DFT results

Formula  Space group  Case  Theory  Remark  Result
trigonal Zr3RuRh2  P-3m1  scandium substitutional on zirconium (next to 5 Rh and 3 Ru), substitution level 1/18  DFT-PBEsol  -  substitution energy E_sub -0.5 eV
Y3Sc3IrTe2  P31m  neutral Ir interstitial, 27-atom cell, from the pure elements  hybrid DFT (HSE06)  doubtful: it includes the strain energy of another functional's geometry  defect formation enthalpy ΔHf -0.3 eV